Calculated properties

tetragonal aluminium phosphate (AlPO4) (space group P-421c, No. 114) | DD-r²SCANH | energy by which the lowest direct gap exceeds the band gap with the DD-r2SCANH functional 0.00 eV
LiMnS2 (space group C2/m) | DFT-r2SCAN | formation energy from the elements -1.16 eV/atom
triclinic S3O3F8 (space group P1, No. 1) | r²SCAN+D4 | formation energy from the elements -1.61 eV/atom
tetragonal LaCoSi (space group P4/nmm, No. 129) | DFT-PBEsol | atomic volume 19.1 Å^3/atom
Nb2Si (space group I4/mcm), (211) surface | DFT-r2SCAN | vacuum work function 4.27 eV
rhombohedral Ra2BaWO6 (space group R-3, No. 148) | DFT-HSE06 | computed band gap 4.18 eV
monoclinic magnesium indium selenide (MgIn2Se4) (space group C2/m, No. 12) | DFT-r2SCAN | formation energy from the elements -0.93 eV/atom
PdBi (space group R-3m) | DFT-PBE | ρ_calc 10.61 g/cm3 | energy above the convex hull of competing phases 196 meV atom⁻¹ | cohesive energy 3.23 eV/atom | DOS at the Fermi level 0.56 per eV per atom; vs measured: PdBi (sobolevskite, P63/mmc): density = 11.88 g/cm³ (X-ray density)
hexagonal U2Co3Al (space group P63/mmc, No. 194) | DFT-PBE | largest site-resolved magnetic moment 0.19 Bohr magnetons | saturation magnetization 0.05 T | unsigned degree of spin polarisation at EF 11 % | lowest energy among non-FM spin configurations, referenced to FM 0.0 meV per magnetic atom
MnPd(CN)2 (space group R-3m) | DFT-r2SCAN | largest site-resolved magnetic moment 4.05 Bohr magnetons | saturation magnetization 0.00 T | unsigned degree of spin polarisation at EF 0.0 % | lowest energy among non-FM spin configurations, referenced to FM -56.7 meV per magnetic atom
orthorhombic Cs5I4Br (space group Immm, No. 71) | a learned potential, harmonic, on a structure that the potential relaxed and DFT didn't | minimum optical mode frequency at Γ from a machine-learning force field (MLFF, imaginary modes negative) 13 1/cm | MLIP highest zone-center phonon frequency without the non-analytical correction 89 1/cm | lowest cell-doubling zone-boundary phonon frequency (MLIP, imaginary modes shown as negative) -4 1/cm | phonon ω_max (MLIP) 100 1/cm
monoclinic CaV2O4 (space group P21/m, No. 11) | DFT-r2SCAN | ρ_calc 4.16 g/cm3 | energy above the convex hull of competing phases -47 meV atom⁻¹ | cohesive energy 6.12 eV/atom
trigonal ZnCrSe2 (space group P3m1, No. 156) | DFT-r2SCAN | net magnetization 1.00 μ_B/atom
triclinic Li2Fe3F8 (space group P-1, No. 2) | r²SCAN+U | formation energy from the elements -2.71 eV/atom
tetragonal K2CoFeO4 (space group I-4, No. 82) | r²SCAN+U | ρ_calc 3.51 g/cm3 | energy above the convex hull of competing phases 7 meV atom⁻¹
Na2Pd2Sn (space group P-3m1) | DFT-r2SCAN | atomic volume 21.7 Å^3/atom